DFT results

At the r2SCAN+rVV10 level, WC-type NbN (space group P6̄m2) shows a work of adhesion to sapphire(0001) (r2SCAN+rVV10) of 1.42 J/m2 and a wetting ratio on sapphire(0001) (r2SCAN+rVV10) of 0.22.

According to r2SCAN+rVV10, Hf2CN (space group R-3m) has a work of adhesion to sapphire(0001) (r2SCAN+rVV10) of 1.37 J/m2.